Computed values

Calculations on CH₃CH₂I(ad) → C₂H₅(ad) + I(ad) on EtCp/Ru(0001) (EtCp precoverage 1.9 × 10¹⁴ cm⁻²) (1.59 nm² of surface per periodic cell) with harmonic transition-state theory on r2SCAN+rVV10//rev-vdW-DF2 (remark: the same calculation in rev-vdW-DF2 missed its lab check on clean surfaces' barriers; any barrier to entering the layer is left out; further bonds break past the saddle) yield a log10 of the reactive sticking probability at 300 °C, assuming no blocking by the layer of 0.0.
Calculations on the reaction AlH2(Cp)* → AlH(Cp)* + H* on Al-terminated NiAl(100) with harmonic transition-state theory on rev-vdW-DF2 (remark: this method missed its lab check on barriers) yield a log10 γ at 300 °C, γ = reaction probability per gas-surface collision of 0.0.
With harmonic transition-state theory on rev-vdW-DF2, we obtain for the reaction HCOOH* → HCOO* + H* on Mo(110) precovered with 4.5 N(CH3)2 per nm² (1.12 nm² cell) (remark: this method missed its lab check on clean surfaces' barriers; the barrier may be too high, as the path starts above the reactants' lowest state; the layer rearranges into a higher form than its reference, and a lower one may exist; any barrier to entering the layer is left out) a log10 of the reactive sticking probability at 300 °C, assuming no blocking by the layer of 0.0.
With harmonic transition-state theory on rev-vdW-DF2, we obtain for the reaction RhH(PF3)4* → Rh(PF3)4* + H* on Rh(111) precovered with 5.7 NH per nm² (1.57 nm² cell) (remark: this method missed its lab check on clean surfaces' barriers; any barrier to entering the layer is left out; may be too fast, as any rise to the separated fragments isn't counted) a log10 of the reactive sticking probability at 300 °C, assuming no blocking by the layer of 0.0.
With harmonic transition-state theory on rev-vdW-DF2, we obtain for the reaction SiH2Cl2* → SiH2Cl* + Cl* on Co/Si-terminated CoSi(100) precovered with 3.4 CH2CHCH2 per nm² (1.17 nm² cell) (remark: this method missed its lab check on clean surfaces' barriers; the saddle has no imaginary mode on a rigid slab; the layer rearranges into a higher form than its reference, and a lower one may exist) a log10 of the reactive sticking probability at 300 °C, assuming no blocking by the layer of -0.1.
With harmonic transition-state theory on optB88-vdW//rev-vdW-DF2, we obtain for the reaction SiH3CH3* → CH3* + SiH3* on Si-terminated C54-TiSi2(111) precovered with 10.3 CH3 per nm² (1.36 nm² of surface per periodic cell) (remark: the same calculation in rev-vdW-DF2 missed its lab check on clean surfaces' barriers; the layer has a lower arrangement that the search missed; the surface itself rearranges; counts from the reactant's rearranged layer; may include a further rebuilding of the surface; the barrier may be too low, as DFT didn't follow the whole path) a log10 of the reactive sticking probability at 300 °C, assuming no blocking by the layer of -25.3.
With harmonic transition-state theory on r2SCAN+rVV10//rev-vdW-DF2, we obtain for the reaction Ru(dmbd)(CO)3* → Ru(CH3C(CH2)C(CH2)CH2)(CO)3* + H* on Al-terminated RuAl(100) precovered with 22.3 Ru per nm² (1.61 nm² cell, dmbd: 2,3-dimethylbutadiene) (remark: the same calculation in rev-vdW-DF2 missed its lab check on clean surfaces' barriers; may include the slab's own magnetism; the search may have missed a lower arrangement of the layer; may be too fast, as any rise to the separated fragments isn't counted) a log10 γ at 300 °C, γ = reaction probability per gas-surface collision of 0.0.
Calculations on the reaction IrCp(CO)2* → IrCp(CO)* + CO* on Ir(111) precovered with 1.2 (Cp) per nm² (1.61 nm² of surface per periodic cell) with harmonic transition-state theory on optB88-vdW//rev-vdW-DF2 (remark: the same calculation in rev-vdW-DF2 missed its lab check on clean surfaces' barriers; may be too fast, as any rise to the separated fragments isn't counted) yield a log10 of the reactive sticking probability at 300 °C, assuming no blocking by the layer of 0.0.
With harmonic transition-state theory on r2SCAN+rVV10//rev-vdW-DF2, we obtain for the reaction SiH2Cl2* → SiHCl2* + H* on Si-terminated CoSi2(111) precovered with 2.7 Me-amd per nm² (1.49 nm² cell, Me-amd: N,N'-dimethylacetamidinate) (remark: the same calculation in rev-vdW-DF2 missed its lab check on clean surfaces' barriers; the layer has a lower arrangement that the search missed; any barrier to entering the layer is left out) a log10 of the reactive sticking probability at 300 °C, assuming no blocking by the layer of -0.5.
With harmonic transition-state theory on r2SCAN+rVV10//rev-vdW-DF2, we obtain for SiH₃N(CH₃)₂(a) → N(CH₃)₂(a) + SiH₃(a) on Si-terminated TaSi₂(101̄2) with 7.9 adsorbed CH₃O per nm² (1.53 nm² of surface per periodic cell) (remark: the same calculation in rev-vdW-DF2 missed its lab check on clean surfaces' barriers; the layer has a lower arrangement that the search missed; the surface itself rearranges; counts from the reactant's rearranged layer; the top may be too high, as its layer is in a higher form than the reactant's; the search may have missed a lower arrangement of the layer; may include a further rebuilding of the surface; only an estimate, as no saddle converged; may be too fast, as any rise to the separated fragments isn't counted) a log10 of the reactive sticking probability at 300 °C, assuming no blocking by the layer of -13.6.
Calculations on the elementary step WOCl₄* → WOCl₃* + Cl* on the Si termination of tetragonal WSi₂(112) at 12.1 nm⁻² O precoverage (1.24 nm² of surface per periodic cell) with harmonic transition-state theory on RPBE//rev-vdW-DF2 (remark: the barrier may be far too high, as the path may not begin at the reactant's lowest pose; the surface itself rearranges; the layer rearranges into a higher form than its reference, and a lower one may exist; may include a further rebuilding of the surface; a lower path, on which other bonds change too, may exist) yield a log10 of the reactive sticking probability at 300 °C, assuming no blocking by the layer of -26.5.
Calculations on the reaction Cu(hfac)2* → Cu(hfac)* + hfac* on Al-terminated θ-CuAl2(001) precovered with 10.9 H per nm² (1.83 nm² cell, hfac: hexafluoroacetylacetonate) with harmonic transition-state theory on r2SCAN+rVV10//rev-vdW-DF2 (remark: the same calculation in rev-vdW-DF2 missed its lab check on clean surfaces' barriers; the saddle has no imaginary mode on a rigid slab; the surface itself rearranges; the layer rearranges into a higher form than its reference, and a lower one may exist; may be too fast, as any rise to the separated fragments isn't counted) yield a log10 of the reactive sticking probability at 300 °C, assuming no blocking by the layer of 0.0.
Calculations on the dissociation Ni(CH₂CHCH₂)₂* → Ni(CH₂CHCH₂)(CH₂CHCH)* + H* on the Ni-terminated δ-Ni₂Si(100) surface (axis setting b < a < c) precovered with 22.9 Ni atoms per nm² (1.05 nm² of surface per periodic cell) with harmonic transition-state theory on rev-vdW-DF2 (remark: this method missed its lab check on clean surfaces' barriers; the program warned about an electronic state; may be too fast, as any rise to the separated fragments isn't counted) yield a log10 γ at 300 °C, γ = reaction probability per gas-surface collision of 0.0.
Calculations on the reaction SiH2Cl2* → SiHCl2* + H* on Si-terminated PtSi(011) (axes b < a < c) precovered with 5.1 F per nm² (1.58 nm² cell) with harmonic transition-state theory on r2SCAN+rVV10//rev-vdW-DF2 (remark: the same calculation in rev-vdW-DF2 missed its lab check on clean surfaces' barriers; any barrier to entering the layer is left out) yield a log10 of the reactive sticking probability at 300 °C, assuming no blocking by the layer of -4.8.
Calculations on the elementary step MoO₂Br₂* → MoO₂Br* + Br* on the Si termination of tetragonal MoSi₂(112) at 7.3 nm⁻² H precoverage (1.24 nm² of surface per periodic cell) with harmonic transition-state theory on r2SCAN+rVV10//rev-vdW-DF2 (remark: the same calculation in rev-vdW-DF2 missed its lab check on clean surfaces' barriers; the saddle has no imaginary mode on a rigid slab; the surface itself rearranges; the layer rearranges into a higher form than its reference, and a lower one may exist; may be too fast, as any rise to the separated fragments isn't counted) yield a log10 of the reactive sticking probability at 300 °C, assuming no blocking by the layer of 0.0.
With harmonic transition-state theory on rev-vdW-DF2, we obtain for RhCl(CO)₂* → RhCl(CO)* + CO* over RhSi(011) in the MnP structure type (b < a < c), Si-terminated, carrying 12.6 Si/nm² (1.58 nm² of surface per periodic cell) (remark: this method missed its lab check on clean surfaces' barriers; the search may have missed a lower arrangement of the layer; only an estimate, as no saddle converged; may be too fast, as any rise to the separated fragments isn't counted) a log10 γ at 300 °C, γ = reaction probability per gas-surface collision of 0.0.
Calculations on the reaction Sc(acac)3* → Sc(acac)2* + acac* on Al/Sc-terminated Al3Sc(111) precovered with 2.5 CH3CH(CH2)CH3 per nm² (2.03 nm² cell, acac: acetylacetonate) with harmonic transition-state theory on RPBE//rev-vdW-DF2 (remark: the layer rearranges into a higher form than its reference, and a lower one may exist; no saddle, and the path may rise further; may be too fast, as any rise to the separated fragments isn't counted) yield a log10 of the reactive sticking probability at 300 °C, assuming no blocking by the layer of -49.9.
With harmonic transition-state theory on RPBE//rev-vdW-DF2, we obtain for the formation of Ir(CO)₃* and Cl* from IrCl(CO)₃* on the Al/Ir-terminated IrAl(110) slab with H preadsorbed at an areal density of 7.8 nm⁻² (1.02 nm² of surface per periodic cell) (remark: may be too fast, as any rise to the separated fragments isn't counted) a log10 of the reactive sticking probability at 300 °C, assuming no blocking by the layer of 0.0.
Calculations on SiHCl₃* dissociation to SiHCl₂* + Cl* on the (110) face of Si-terminated Mo₃Si carrying 3.7 N(CH₃)₂ per nm² (1.35 nm² of surface per periodic cell) with harmonic transition-state theory on RPBE//rev-vdW-DF2 (remark: the barrier may be too high, as the path starts above the reactants' lowest state; the search may have missed a lower arrangement of the layer; a lower path may have been missed; DFT didn't follow the whole path) yield a log10 of the reactive sticking probability at 300 °C, assuming no blocking by the layer of -26.1.
Calculations on the reaction TiI4* → TiI3* + I* on Al-terminated Al3Ti(110) precovered with 17.9 Ti per nm² (1.4 nm² cell) with harmonic transition-state theory on r2SCAN+rVV10//rev-vdW-DF2 (remark: the same calculation in rev-vdW-DF2 missed its lab check on clean surfaces' barriers; may include the slab's own magnetism; the program warned about an electronic state; may be too fast, as any rise to the separated fragments isn't counted) yield a log10 γ at 300 °C, γ = reaction probability per gas-surface collision of 0.0.
Calculations on the reaction EtCpH* → (EtCp)* + H* on Si-terminated NiSi2(111) precovered with 13.0 Si per nm² (1.15 nm² cell, EtCpH: 1-ethylcyclopentadiene) with harmonic transition-state theory on r2SCAN+rVV10//rev-vdW-DF2 (remark: the same calculation in rev-vdW-DF2 missed its lab check on clean surfaces' barriers; the barrier may be too high, as the path starts above the reactants' lowest state; the surface itself rearranges) yield a log10 γ at 300 °C, γ = reaction probability per gas-surface collision of -2.3.